Simulation summary

## non-crystalline Al₂O₃ layer over a non-crystalline InGa₃Zn₂O₈ underlayer, O atom (bonded to 1 H at 0.98 Å and 2 Al at 1.78 to 1.87 Å; bonded to the added H; 2.4 Å into the amorphous Al2O3 from the interface) at an O vacancy with added 2 H (charge +4; 1.1 Å into the amorphous Al2O3 from the interface) in a stack
PBEsol ΔSCF on HSE06 geometries results
remark: atoms' shifts narrowly missed their lab check; one small model of the interface; includes a wider rearrangement of the stack; atoms move off their sites; the passivant doesn't stay bonded at the defect
XPS binding-energy shift of O 1s from the same atom's defect-free value: 2.70 eV
ΔEB^initial(O 1s) vs. the same atom without the defect: 2.35 eV
contribution of final-state screening to the oxygen 1s XPS shift compared with the same atom without the defect: 0.35 eV

## the aqueous cleavage of the Si-F bond of SiH2(SiH3)-F (a cluster model of silicon after a halogen's etch) by water, 3 further explicit waters, in pure water, associative path
ωB97M-V/SMD//B3LYP-D4 results
remark: this method missed its lab check
E_elec(RC) rel. to isolated reactants: -26.1 kJ/mol
ΔEel (separated reactants → INT1 adduct): -28.8 kJ/mol
electronic energy of the transition state involving 2 hydrogen transfers (TS2) referenced to the infinitely separated reactants: 16.7 kJ/mol
electronic energy ΔE of intermediate 2 (adduct) referenced to the free reactants: 18.7 kJ/mol
electronic energy of the third transition state relative to the separated reactants (Si-F breaks and 2 H transfers): 20.2 kJ/mol
E_elec(PC) rel. to isolated reactants: -9.0 kJ/mol

## β-Si3N4(0001) with 6.0 NH2 and 6.0 NH per nm², reaction N-HfCl3* + N2H4 → N-HfCl2(NHNH2)* + HCl (co-reactant's ligand exchange; following N-H* + HfCl4 → N-HfCl3* + HCl; the grafted Hf is bonded to one N and three NH2 of the surface), 1.50 nm² cell
r2SCAN+rVV10 results
remark: this method missed its lab check on barriers; a higher saddle may lie on the way
Ea (relative to an intermediate): 1.21 eV
transition state energy with respect to the isolated reactants: 0.45 eV
ΔE‡_rev (referenced to an intermediate): 1.14 eV
max(Ej − Ei) over all states i and later states j of the reaction path, including the desorbed state: 1.68 eV

## native cobalt oxide, modelled as wurtzite CoO(0001) with 5.7 bridging OH/nm², reaction [C2H3O2]* + Ru(tmm)(CO)3 → [C2H3O2]Ru(tmm)(CO)2* + CO (Ru(tmm)(CO)3 = tricarbonyl(trimethylenemethane)ruthenium) at a full inhibitor layer of acetic acid (bound by AcOH + OH* → C2H3O2* + H2O; 5.7 per nm²), A = 1.40 nm², P = 10 Pa
transition-state theory on rev-vdW-DF2//r2SCAN+rVV10 results
remark: not checked against measurements; an unconfirmed saddle; this method nearly closes the oxide's gap; with estimated vibrations
Arrhenius activation energy at 250 °C, relative to the adsorbed state: 2.15 eV
log k (base 10, k in s⁻¹) for the surface reaction from the adsorbed state at 250 °C: -7.7
common logarithm of the rate coefficient for the reverse process (per second) at 250 °C: 8.8
log10 of the reaction probability per impingement at T = 250 °C: -22.9

## Al3Sc (Pm-3m), free-standing 0.92 nm diameter [100] nanowire, 16 atoms per repeat, as Al12Sc4, 300 K, current along the wire
PBEsol on rescaled r2SCAN geometries results
remark: not checked against measurements; very sensitive to the Fermi level
conductance in the ballistic limit: 2.84 G₀
Sharvin conductance per unit area: 0.332 ×10¹⁵ S/m²
ballistic G/A as a fraction of the bulk value: 0.568
conductivity normalised by its bulk value at the same constant τ: 0.248

## reconstruction of the F-bearing fluorinated (1̄11) facet of m-ZrO₂, after HF adsorption (4.5 molecules nm⁻²), removal of one surface atom as H2O(g), surface unit cell of 1.33 nm²
RPBE//r2SCAN+rVV10 results
remark: not checked against measurements; a rebuilt layer, which a real surface needn't reach; an upper bound
E_rem, lowest value among the sites found, any ligands sourced from the surface: 0.38 eV

## surface reaction Al(CH₃)ClF* → Al(CH₃)Cl* + F* on the Al-terminated γ-TiAl(110) surface
harmonic transition-state theory on optB88-vdW//rev-vdW-DF2 results
remark: the same calculation in rev-vdW-DF2 missed its lab check on barriers
lg(k_fwd/s⁻¹) at 200 °C: 7.0
lg(k_fwd/s⁻¹) at 300 °C: 8.1
lg(k_fwd/s⁻¹) at 400 °C: 8.9
log10 kb (s⁻¹ per site, unit coverages) at 300 °C: 11.2
log10 of the reaction probability per gas-surface collision at 300 °C: 0.0

## TiN(001)/a-HfO₂/TiN(001) stack with 5.2 extra O atoms per nm², Ti atom (bonded to 5 N at 2.00 to 2.13 Å and 1 F at 2.17 Å; bonded to the added F; 4.1 Å into the electrode from the electrode's outer plane) at interstitial F (2.3 Å into the electrode from the electrode's outer plane) in a stack
r2SCAN results
remark: one small model of the interface; the stack has a lower, rebuilt form; includes a wider rearrangement of the stack; atoms move off their sites; a lower structure may be missing
titanium net charge from Bader partitioning of the ground-state density: 1.80 e

## amorphous InGaZnO4 of low density (5.24 g/cm³), Zn atom (bonded to 4 O; 3.67 Å from the defect) at interstitial H (charge -1; as a hydroxyl; nearest metals Zn at 2.4 Å, Zn at 2.5 Å, Zn at 2.6 Å, In at 3.1 Å and Ga at 3.3 Å)
LAK on r2SCAN geometries results
remark: such values missed their lab check; a learned potential made the glass; metals trap two of the electrons, and in HSE06 such forms are almost never as stable as charge +1; includes a lasting rearrangement of the glass
⁶⁷Zn quadrupole coupling C_Q (eQV_zz/h): -26.6 MHz

## interstitial O at the asymmetric 53° (12 -10 -2 3)/(-4 -6 10 13) grain boundary in hcp Ru, ML-potential energy ranking 118 of 161 (1 = lowest energy), solute loading 0.77 atoms per nm²
PBEsol results
remark: not checked against measurements
energy change on moving the solute from its most stable site in bulk Ru to this site (negative if bound): -0.45 eV

## As in place of one Ta atom 4.0 Å below the Al-terminated Al3Ta(110) surface, As relaxes off the site
r2SCAN+rVV10 on rescaled rev-vdW-DF2 geometries results
remark: the same calculation in rev-vdW-DF2 missed its lab check on pure metals
E_form(As_Ta) with respect to AsH₃(g) − 3/2 H₂(g) and solid Ta: 2.00 eV

## amorphous HfO2 with 6.7 OH per nm², surface Hf atom (bonded to 6 O, and to N of the adsorbate; 3.2 Å below the adsorbate-free surface's top heavy atom) beside intact adsorbed SiMe3(NMe2), coverage 0.84 per nm²
HSE06 ΔSCF on r2SCAN+rVV10 geometries results
remark: its lab check passed, but had no case like this; one small patch, and a learned potential made the glass; less sure for a transition metal in a compound
Hf 4f7/2 binding energy shift relative to the substrate peak: 0.30 eV

## gaseous SeF4⁻, doublet, anion of: selenium tetrafluoride
ωB97X-D3(BJ) results
Hirshfeld charge of the selenium atom: 0.35 e
q_Hirshfeld per F atom: -0.34 e
Se Hirshfeld spin population: 0.62
integrated spin density on each F atom (Hirshfeld partitioning): 0.10

## the gas-phase dissociative electron attachment e⁻ + MnI(CO)5 → Mn(CO)5⁻ + I
PBE0-D3(BJ)//ωB97X-D3(BJ) results
remark: not checked against measurements; the double hybrid and the other functionals disagree
thermodynamic threshold energy at 0 K: -0.26 eV

## SiI₂ adsorbed on Ni-terminated δ-Ni₂Si(100) (axes b < a < c)
rev-vdW-DF2 results
remark: a bond is so stretched that an adsorbate may be little more than its pieces
closest I(ads)–Ni(surf) contact: 2.56 Å
closest Si(ads)–Ni(surf) contact: 2.21 Å
shortest Si(adsorbate)–Si(surface) bond length: 2.79 Å
intra-adsorbate Si–I bond length: 3.01 Å

## CsCl-type NiAl(110) / CsCl-type RhAl(110) junction, bottom → top, ε_max = 2%, close-packed rows ∥
PBEsol results
remark: the same calculation in r2SCAN missed its lab check; an idealized interface
work of adhesion between NiAl (bottom) and RhAl (top): 3.82 J m⁻²

## gas-phase dissociative electron attachment e⁻ + BMe2(NCO) → BMe2 + NCO⁻
B2GP-PLYP-D3(BJ)//ωB97X-D3(BJ) results
remark: not checked against measurements
thermodynamic threshold energy at 0 K: 2.34 eV

## dissociative electron capture by gaseous SnBrI₃ to give SnI₃ + Br⁻
B2GP-PLYP-D3(BJ)//ωB97X-D3(BJ) results
remark: not checked against measurements
thermodynamic threshold energy at 0 K: -0.39 eV

## layered hexagonal Al₀.₆₇Sc₀.₃₃N alloyed with Ga (16.7% of the cation sublattice), flat layers imposed, epitaxially strained to the (0001) plane of the wurtzite phase at -1% biaxial strain, single Al₂₄Sc₁₆Ga₈N₄₈ SQS
LDA results
remark: the same calculation in HSE06 missed its lab check
theoretical energy band gap (counting any defect levels): 1.49 eV

## Al at the Σ11 (332)[1-10] symmetric tilt grain boundary in bcc Mo, substituting on the most open Mo site, one solute atom per 0.93 nm²
r2SCAN results
remark: this method missed its lab check
segregation energy from substitutional solution in bulk molybdenum (negative when the solute is bound): 0.04 eV

## clean C54-TiSi₂(001), C atom (bonded to H and 2 C; one of 4 alike) of intact adsorbed CoCp2, adsorbed at a surface density of 0.64 × 10¹⁴ per cm²
r2SCAN ΔSCF on r2SCAN+rVV10 geometries results
remark: not checked against measurements; the thin slab distorts; the surface is metastable, as it has a lower form; partly dissociated, with a bond stretched by over 18%
initial-state component of the C 1s XPS chemical shift with respect to C coordinated by 4 H in gaseous CH₄, after addition of the adsorbate-free substrate's work function: 0.51 eV

## stack of monoclinic HfO2(001) between TaN(001) electrodes, the stack's interface 2
PBEsol results
remark: one small model of the interface; the same calculation in HSE06 failed its lab check on electron barriers
hole Schottky barrier height at the metal/oxide interface: 3.67 eV

## Hf substituting for one Al atom at a depth of 4.4 Å in Al/Ir-terminated IrAl(110)
rev-vdW-DF2 results
remark: this method missed its lab check on pure metals
Hf-for-Al substitution energy vs. solid hafnium and aluminum: 0.24 eV

## 2,3-dimethyl-1,3-butadiene adsorbed on hydroxylated α-Al2O3(0001), with 15.3 bridging OH per nm², coverage 0.73 per nm², intact
RPBE-D3//r2SCAN+rVV10 results
remark: not checked against measurements
binding energy to the surface (negative if bound): -0.75 eV

## Al_Ga + H near the interface of amorphous SiO₂ on amorphous InGaZnO₄, 6.4 Å deep in a-InGaZnO₄, measured from interface 1
HSE06 results
remark: one site in one model; not checked against measurements
passivation energy with respect to molecular H₂ for EF at midgap of amorphous InGaZnO₄ (exothermic < 0): -1.96 eV

## 2×1-reconstructed silicon (100) surface with each dimer capped by one OH and one H, every OH at the same end along the row, reaction O-H* + AlMe3 → O-AlMe2* + CH4 (first ligand exchange), 1.18 nm² surface cell
r2SCAN+rVV10 results
final-state Al–O bond length (new bond): 1.75 Å

## gas-phase dissociative electron attachment e⁻ + MoO2(OEt) → MoO2⁻ + OEt
CCSD(T)//ωB97X-D3(BJ) results
remark: not checked against measurements; some of this molecule's thresholds have a large triples correction; a structure keeps a stray imaginary mode
thermodynamic threshold energy at 0 K: 2.53 eV

## WAl5 (P6322), (10-12) surface, outer planes as cut: Al2/AlW/Al2/AlW at depths of 0.0/0.5/1.0/1.5 Å
rev-vdW-DF2 results
remark: not checked against measurements
surface energy γ (at mid-range chemical potentials): 2.13 J m⁻²
surface energy γ (Al-poor limit): 2.11 J m⁻²
surface energy γ (Al-rich limit): 2.14 J m⁻²

## cyclo[CH(CH₃)CH₂CH₂CH₂CH₂]* → cyclo[C(CH₃)CH₂CH₂CH₂CH₂]* + H* on Rh(111)
harmonic transition-state theory on RPBE//rev-vdW-DF2 results
log10 kb (s⁻¹ per site, unit coverages) at 300 °C: 8.3
log10 of the reaction probability per gas-surface collision at 300 °C: -16.9

## a-InZnO (In:Zn = 1:1), In atom (bonded to 6 O; 3.49 Å from the defect) at interstitial H (charge -1; as a hydroxyl; nearest metals In at 2.6 Å, Zn at 2.6 Å, In at 2.6 Å, Zn at 2.7 Å and In at 2.9 Å)
r2SCAN results
remark: such values missed their lab check, which had only other elements; a learned potential made the glass; it may ionize in a larger cell; metals trap two of the electrons, and in HSE06 such forms are almost never as stable as charge +1
C_Q (e²qQ/h) of ¹¹⁵In: 202 MHz
quadrupolar asymmetry parameter ηQ: 0.45

## isolated Br⁰–Re⁰ atom pair, lowest-lying state found, measured from the free-atom dissociation limit
scalar-relativistic ωB97M-V results
remark: not checked against measurements; lacks spin-orbit coupling, which matters here
interatomic potential at 1.1 Å: 135.2 eV
interatomic potential at 1.2 Å: 86.05 eV
interatomic potential at 1.3 Å: 54.99 eV
interatomic potential at 1.4 Å: 35.07 eV
interatomic potential at 1.5 Å: 22.07 eV
interatomic potential at 1.6 Å: 13.03 eV

## α-cristobalite SiO2(101) with 4.9 NH2 per nm², reaction N-H* + AlCl3 → N-AlCl2* + HCl (first ligand exchange), 1.63 nm² cell
transition-state theory on r2SCAN+rVV10 results
remark: this method missed its lab check on barriers; a higher saddle may lie on the way; the products lie above the transition state; the surface is metastable, as it has a lower form
log₁₀ of the first-order rate constant for reaction from the adsorbed state, in s⁻¹, at 100 °C: -2.5
log₁₀ of the first-order rate constant for reaction from the adsorbed state, in s⁻¹, at 200 °C: 0.5
log₁₀ of the first-order rate constant for reaction from the adsorbed state, in s⁻¹, at 300 °C: 2.5
log₁₀ of the first-order rate constant for reaction from the adsorbed state, in s⁻¹, at 400 °C: 3.8